First-principles data

Q: What does rev-vdW-DF2 give for the conversion of Ir(acac)(CO)2* to co-adsorbed Ir(acac)(CO)* and CO* on Ir(111) covered beforehand with 5.6 NH per nm² (1.61 nm² cell, acac: acetylacetonate) (remark: the layer has a lower arrangement that the search missed; the search may have missed a lower arrangement of the layer)?
A: The Ir-C bond length in the transition state (breaking bond) is 2.86 angstrom, the absolute value of the transition-state imaginary frequency, frozen slab is 59 cm⁻¹, the net adsorbate charge at the transition state from Bader analysis is -0.47 e and the zero-point energy correction to the forward activation energy is -0.02 eV.